DFT results

We ran r2SCAN on germanium-site silver (Ag(Ge)) in zinc-blende Ge0.5Si0.5 (ordered structure, -1 charge state) (remark: rough, as its electronic state depends on the k-points; sensitive to a small gap between the defect's levels) and found that its stretching force constant between Ag and Si (the 3 nearest Si) is 6.0 eV/Å² and its stretching force constant between Ag and Si (the 4th nearest Si) is 5.3 eV/Å².